Relaxed structures from a DFT study of Ru on Se's site in free-standing monolayer 2H-MoSe2

They can include metastable forms and reference structures, such as a clean host or a free molecule. Learned potentials proposed many of the starting structures, and made any amorphous part.

A slab (Mo36RuSe71, charge -1, net moment 1 μB), relaxed in rev-vdW-DF2:
108
Lattice="19.8217 0 0 -9.9108 17.1661 0 0 0 19" pbc="T T F"
Se 1.669 4.921 7.7
Se 8.136 16.122 7.7
Se 0.055 1.876 7.8
Se 3.312 7.696 7.833
Se 6.555 13.311 7.833
Se 3.341 1.888 7.874
Se 6.612 1.909 7.926
Se 9.921 1.909 7.927
Se 13.236 1.911 7.909
Se 16.567 1.908 7.87
Se -1.628 4.726 7.87
Se 14.902 4.748 7.92
Se 4.976 4.767 7.869
Se 8.285 4.758 7.904
Se 11.593 4.757 7.921
Se -3.295 7.609 7.908
Se 6.622 7.631 7.868
Se 9.938 7.614 7.901
Se 13.24 7.608 7.921
Se -0.019 7.67 7.863
Se -4.951 10.48 7.927
Se -1.674 10.509 7.905
Se 1.624 10.523 7.869
Se 4.938 10.501 7.856
Se 8.265 10.476 7.868
Se 11.584 10.472 7.903
Se -6.606 13.345 7.925
Se 9.922 13.334 7.868
Se -3.327 13.366 7.937
Se -0.035 13.372 7.909
Se 3.262 13.359 7.869
Se -8.224 16.188 7.873
Se -1.677 16.226 7.937
Se 1.625 16.223 7.905
Se 4.911 16.209 7.863
Se -4.979 16.226 7.957
Mo 1.726 3.073 9.406
Mo 9.765 16.996 9.406
Mo -1.543 2.798 9.517
Mo 0.035 5.736 9.499
Mo 6.618 5.732 9.546
Mo 3.305 5.79 9.486
Mo 1.653 8.612 9.527
Mo 4.958 8.602 9.528
Mo 8.267 8.578 9.549
Mo 6.592 11.432 9.528
Mo 9.907 11.429 9.546
Mo 3.288 11.453 9.539
Mo 4.931 14.29 9.527
Mo 8.201 14.27 9.486
Mo 6.613 17.129 9.499
Mo 3.293 0.004 9.642
Mo 6.592 0.013 9.617
Mo 9.903 0.004 9.597
Mo 14.919 2.83 9.573
Mo 4.943 2.878 9.564
Mo 8.265 2.866 9.592
Mo 11.588 2.854 9.594
Mo -3.251 5.692 9.573
Mo 9.93 5.715 9.581
Mo 13.247 5.703 9.594
Mo -4.937 8.564 9.593
Mo -1.654 8.593 9.566
Mo 11.578 8.569 9.581
Mo -3.31 11.449 9.597
Mo 13.213 11.436 9.592
Mo -0.013 11.457 9.569
Mo -4.974 14.312 9.617
Mo -1.669 14.315 9.603
Mo 1.634 14.31 9.569
Mo 11.542 14.306 9.563
Mo 3.294 17.163 9.566
Ru 0.699 1.507 10.785
Se 16.657 1.855 11.201
Se -1.537 4.675 11.201
Se 1.67 4.834 11.179
Se 4.932 4.816 11.193
Se 8.255 4.785 11.245
Se 0.017 7.625 11.197
Se 6.602 7.641 11.212
Se 9.91 7.629 11.241
Se 3.305 7.657 11.194
Se 1.651 10.496 11.221
Se 4.946 10.496 11.206
Se 8.246 10.489 11.212
Se 11.546 10.485 11.244
Se 3.299 13.35 11.221
Se 6.585 13.336 11.194
Se 9.858 13.347 11.193
Se 4.968 16.201 11.197
Se 8.213 16.164 11.179
Se 6.586 1.942 11.263
Se 9.922 1.914 11.265
Se 13.262 1.892 11.251
Se 3.255 1.964 11.297
Se 14.926 4.734 11.25
Se 11.585 4.762 11.262
Se -3.266 7.597 11.251
Se 13.231 7.613 11.262
Se -4.955 10.477 11.265
Se -1.647 10.488 11.251
Se -6.648 13.352 11.262
Se -3.316 13.351 11.279
Se -0.003 13.354 11.254
Se -8.334 16.223 11.296
Se -4.964 16.217 11.3
Se -1.658 16.223 11.279
Se 1.656 16.21 11.252

A slab (Mo36RuSe71, charge -2), relaxed in rev-vdW-DF2:
108
Lattice="19.8217 0 0 -9.9108 17.1661 0 0 0 19" pbc="T T F"
Se 1.664 4.932 7.694
Se 8.125 16.12 7.695
Se 0.055 1.876 7.798
Se 3.309 7.706 7.831
Se 6.544 13.309 7.832
Se 3.348 1.879 7.87
Se 6.618 1.901 7.928
Se 9.922 1.907 7.935
Se 13.234 1.909 7.913
Se 16.56 1.906 7.869
Se -1.63 4.733 7.869
Se 14.899 4.749 7.926
Se 4.963 4.759 7.884
Se 8.28 4.757 7.911
Se 11.59 4.758 7.928
Se -3.295 7.611 7.913
Se 6.617 7.631 7.876
Se 9.933 7.616 7.909
Se 13.237 7.611 7.928
Se -0.019 7.672 7.87
Se -4.95 10.481 7.935
Se -1.671 10.508 7.911
Se 1.624 10.525 7.874
Se 4.936 10.502 7.865
Se 8.263 10.481 7.876
Se 11.583 10.478 7.911
Se -6.597 13.345 7.928
Se 9.923 13.349 7.884
Se -3.318 13.362 7.943
Se -0.03 13.369 7.914
Se 3.26 13.358 7.874
Se -8.213 16.187 7.871
Se -1.668 16.219 7.943
Se 1.627 16.22 7.911
Se 4.91 16.208 7.87
Se -4.959 16.214 7.952
Mo 1.735 3.078 9.394
Mo 9.765 16.987 9.395
Mo -1.553 2.805 9.513
Mo 0.032 5.734 9.501
Mo 3.284 5.813 9.487
Mo 1.656 8.617 9.531
Mo 4.952 8.603 9.534
Mo 6.589 11.438 9.534
Mo 3.285 11.455 9.546
Mo 4.929 14.284 9.532
Mo 8.172 14.277 9.487
Mo 6.613 17.132 9.501
Mo 6.601 0.003 9.621
Mo 9.909 -0.001 9.603
Mo 14.915 2.829 9.575
Mo 4.946 2.851 9.567
Mo 8.263 2.862 9.598
Mo 11.589 2.854 9.599
Mo -3.252 5.695 9.575
Mo 6.613 5.731 9.55
Mo 9.927 5.716 9.587
Mo 13.245 5.705 9.599
Mo -4.937 8.563 9.599
Mo -1.654 8.594 9.571
Mo 8.261 8.581 9.555
Mo 11.575 8.572 9.587
Mo -3.304 11.446 9.603
Mo 9.905 11.434 9.551
Mo 13.215 11.439 9.598
Mo -0.01 11.457 9.576
Mo -8.256 14.318 9.567
Mo -4.961 14.309 9.621
Mo -1.659 14.309 9.609
Mo 1.636 14.307 9.576
Mo -6.588 17.154 9.636
Mo 3.293 17.163 9.571
Ru 0.717 1.496 10.748
Se 16.663 1.857 11.202
Se -1.536 4.669 11.202
Se 1.664 4.823 11.181
Se 4.917 4.806 11.183
Se 8.248 4.784 11.248
Se 0.018 7.623 11.198
Se 6.596 7.639 11.216
Se 9.906 7.632 11.246
Se 3.3 7.661 11.205
Se 1.651 10.496 11.228
Se 4.945 10.496 11.211
Se 8.245 10.495 11.216
Se 11.544 10.491 11.248
Se 3.299 13.349 11.228
Se 6.579 13.339 11.206
Se 9.859 13.366 11.183
Se 4.971 16.2 11.199
Se 8.218 16.175 11.181
Se 3.253 1.949 11.291
Se 6.588 1.932 11.269
Se 9.922 1.912 11.268
Se 13.263 1.892 11.255
Se 14.928 4.733 11.253
Se 11.582 4.763 11.266
Se -3.266 7.595 11.255
Se 13.229 7.615 11.267
Se -4.954 10.478 11.268
Se -1.644 10.486 11.258
Se -3.309 13.348 11.284
Se -6.639 13.355 11.269
Se 0.001 13.351 11.262
Se -8.322 16.235 11.29
Se -4.949 16.208 11.306
Se -1.652 16.218 11.284
Se 1.66 16.208 11.258
